Simulation summary

Within MACE-MPA-0 (machine-learned potential), RbGeH2 [C2, No. 5] is found to have a K0 of 11 GPa.
Within DFT-PBEsol, InZn [C2/m] is found to have a cell volume per atom of 20.1 Å3/atom.
In4N3Sb [R3m] was studied in DFT-PBEsol, where its lowest optical-branch frequency at the BZ center (negative for an imaginary mode) equals 23.88 cm-1.
Na2PbSnCl6 [R3, No. 146] was studied in DFT (LDA), where its cell volume per atom equals 26.0 Å3/atom.